First-principles data

InGaAlAs3 (P63mc); PET-OMat-S (machine-learned potential); atomic volume 26 Å³/atom
CoNiZnSn (P4mm); DFT (PBE); atomic volume 14 Å³/atom